Simulation summary

formula	symmetry	system	functional	mean atomic volume [Å³ per atom]
C6 Ta3 Ti2 W1	P$\bar{3}$m1	-1% [11$\bar{2}$0] uniaxial strain	MACE-MPA-0 (machine-learned potential)	10.7